First-principles data

| Crystal | Case | Functional | Remark | Result |
|---|---|---|---|---|
| c-diindium trioxide | tin–vacancy defect pair (Sn_In–V_In), charge -1, spin 1/2, on the In site with 6 O at a mean 2.18 Å and the In site with 6 O at a mean 2.19 Å, about C1 symmetry, nucleus: In with 6 O at 2.11 to 2.24 Å, 2.23 Å from the atom with the most spin | PBEsol on HSE06 geometries | this charge is never the stable one; the isotropic part lacks core polarization | isotropic part of the ¹¹⁵In hyperfine interaction -126 MHz; axial hyperfine parameter b for indium-115 (with A∥ = a + 2b) 0.80 MHz |
| two-atom system of uncharged Br and Pb in free space | interaction energy as a fraction of the bare internuclear repulsion, lowest state identified | scalar-relativistic r2SCAN | not checked against measurements | screening function at an interatomic distance of 0.8 Å 0.0127; screening function at an interatomic distance of 0.9 Å 0.00882; screening function at an interatomic distance of 1 Å 0.00615 |
| the gas-phase reaction SiH3(OiPr) → SiH2(OiPr) + H | - | r2SCAN-D4//PBE0-D3(BJ) | - | bond-breaking enthalpy at 298 K 365.2 kJ/mol |
| surface-bound CuO(acac) on Cu(111) | acac: acetylacetonate | optB88-vdW//rev-vdW-DF2 | the same calculation in rev-vdW-DF2 missed its lab check | formation energy referenced to solid Cu and gas-phase CH4, H2O and H2 5.37 eV |